Computed values

r2SCAN+U+rVV10 predicts that V3ICl7 (P3m1) has an exfoliation energy of 11.0 meV/Å², an exfoliation energy of 45 meV/atom, an exfoliation energy from a better stacking of 11.7 meV/Å², a layer step in vacuum level of 0.32 eV and a layer thickness between outermost nuclei of 3.30 Å.
r2SCAN with HSE06 band edges predicts that interstitial O in PbTeO3 (P41) (remark: further charges may be stable) has an emission width at 300 K (hole capture at charge -2) of 0.61 eV.
DFT-r2SCAN gives a (11-1)-oriented surface of KSi2P3 (C2/c, No. 15) (2 P termination above Si and 2 P, from the bulk band edges) an electron affinity of 3.46 eV.
r2SCAN+rVV10 with HSE06 band edges gives S replacing O (S_O) in C12H6Li2O4 (P2_1/c, No. 14) (Wyckoff position 4e at (0.08, 0.04, 0.69), chemical potentials fixed by the host's decomposition products) a formation energy with Fermi level in mid gap of 1.02 eV.
DFT-r2SCAN gives a neutral vacant S site (Va_S) in Bi2S6O21 (P-1, No. 2) (Wyckoff 2i, x = 0.2, y = 0.67, z = 0.91, sulfur-rich growth) a unrelaxed formation energy of 13.02 eV and a change of net moment of 2 μB.
DFT-r2SCAN gives interstitial C (C_i) diffusion in AlN (2+ charge state) (remark: this method missed its lab check) a migration barrier (within the (0 0 1) plane) of 1.42 eV.
DFT-HSE06 predicts that F replacing O (F_O) in CuNbO3 (P2_1/c, No. 14) (site multiplicity 4, Wyckoff letter e, coordinates 0.25 0.62 0.01) (remark: further charges may be stable) has a transition level above valence band (+1/0) of 1.82 eV and a transition level below conduction band (+1/0) of 0.00 eV.
DFT-HSE06 predicts that a (001)-oriented surface of Na3BS3 (C2/c, No. 15) (a half layer of Na termination above BS3, from the bulk band edges) has an electron affinity of 0.82 eV.
DFT-r2SCAN predicts that a (114)-oriented surface of Y3Zn4Si4 (Immm, No. 71) (Si termination above Si and Zn) has a surface energy of 1.12 J/m².
DFT-r2SCAN gives a (10-10)-oriented surface of Y6NiIn2 (P-62m, No. 189) (Y termination above In) a work function of 3.42 eV.
r2SCAN+rVV10 gives Nb2Te (P4/nmm, No. 129) an exfoliation energy of 31.9 meV/Å², an exfoliation energy of 64 meV/atom, a layer states at Fermi level of 0.68 per eV per atom, a layer work function of 3.92 eV and a layer net moment of 0.19 μB per formula unit.
DFT-r2SCAN predicts that a (001)-oriented surface of LaRh2Si2N (I4/mmm, No. 139) (LaN termination above Si) has a work function of 2.14 eV.